Calculated properties

compound	symmetry	system	method	density [g/cm³]	cohesive energy [eV/atom]	states at Fermi level [per eV per atom]
LaFeSi	P4/nmm, tetragonal	spin-unpolarized	r²SCAN+rVV10	6.26	5.09	0.97